* monoclinic Sr4Cu15AgAs8 in Cm: HSE06 average DOS within approximately ±0.4 eV of the Fermi level 0.149 states/eV per atom
* ScRu2Bi, (110)-oriented film, about 9 Å thick: PBEsol computed E_gap 0.00 eV
* In2Al2N3P in Pm: r²SCAN a-axis length 5.806 Å, cell parameter along the b axis 3.449 Å, unit-cell parameter c 6.005 Å
* hexagonal Nb4AgSnC2(11-20) surface in P-6m2, 6.3 Å film: r²SCAN surface formation energy 2.10 J/m^2
* Ca2Rh2SnSiN2 in P21/m: r²SCAN+D3(BJ) average DOS within approximately ±0.4 eV of the Fermi level 0.226 states/eV per atom
* monoclinic Ca2V2O7 in C2/m: r²SCAN+D3(BJ) (remark: doubtful) reciprocal of the direction-averaged inverse hole effective mass 3.565 m_e
* hexagonal La3MnGa3Ge2 in P-62m: PBEsol (remark: not the ground state) total magnetic moment per atom 0.30 μB per atom
* rhombohedral V3Cr4 in R3m: HISS computed E_gap 0.00 eV
* tetragonal Zr4CoPt(101) surface in P4/mcc, 4.1 Å film: PBEsol computed E_gap 0.00 eV
* hexagonal PtTe(10-10) surface in P6_3/mmc, 14.6 Å film: PET-OMat-S (machine-learned potential) surface formation energy 0.32 J/m^2
* tetragonal ordered MgIn0.75Ga0.25(110) surface in P4/mmm, 6.8 Å film: HSE12 (remark: doubtful: it includes the strain energy of another functional's geometry) surface formation energy 0.67 J/m^2
* tetragonal Ag2ZnSnS4 in I-42m, Nb-for-Sn substitution, 1 in 4: r²SCAN net magnetic moment of the simulation cell (spin only) 0.931 μB, largest local spin magnetic moment μ_spin 0.594 μB
* rhombohedral Y4Pd2Ag in R-3m: BLYP average DOS within approximately ±0.2 eV of the Fermi level 0.812 states/eV per atom
* beta-FeSi2, Pd-for-Si substitution (site 2 of 2), 1 in 16: r²SCAN+rVV10 (remark: doubtful: it includes the strain energy of another functional's geometry) ΔE_sub 2.26 eV
* rhombohedral CaSb in R3m, Bi-for-Sb substitution (site 2 of 2), 1 in 16: PBEsol computed HOMO-LUMO gap 0.000 eV
* tetragonal B4CO4(110) surface in I-4, 4.0 Å film: LDA (remark: doubtful: it includes the strain energy of another functional's geometry) surface formation energy 0.98 J/m^2
* In4GaAlSb6 in C2, Cd substituting for In (site 2 of 4), 1 in 12: HISS average DOS within approximately ±0.4 eV of the Fermi level 0.316 states/eV per atom
* trigonal Ir2Cu3Al3 in P3m1, neutral vacancy on the Cu sublattice (next to 4 Al, 3 Cu and 4 Ir), 32-atom cell, from the pure elements: PET-OMAD-S (machine-learned potential) E_form -0.18 eV
* orthorhombic Sr5Tl3 in Fmmm, Ga-for-Tl substitution (10-fold site), 1 in 12: r²SCAN a-axis length 12.41 Å, cell parameter along the b axis 12.42 Å, unit-cell parameter c 16.24 Å, average bond length at the dopant site (10 nearest neighbors) 3.711 Å, ΔV_atom/V_atom -0.618 %
* tetragonal CaTaNO2(100) surface in I4/mcm, 10.9 Å film: r²SCAN valence band maximum below the vacuum level 5.16 eV
* glaserite-type K3YV2O8, Cl-for-O substitution (2-fold site), 12.5% Cl: PBEsol net magnetic moment of the simulation cell (spin only) 1 μB, largest local spin magnetic moment μ_spin 0.834 μB
* trigonal Li2TeF6(10-10) surface in P-31m, 13.1 Å film: PBEsol mean nearest-neighbor separation 1.970 Å, slab thickness between the outermost nuclei 11.68 Å, minimum interatomic distance 1.846 Å
* tetragonal Co2PdNi(100) surface in I-4m2, 3.6 Å film: r²SCAN surface formation energy 2.10 J/m^2
* Fe2PVO7, (010)-oriented film, about 8 Å thick ({11-20} on the underlying hexagonal axes), with Se for the outermost O: HISS total magnetic moment per atom 0.73 μB per atom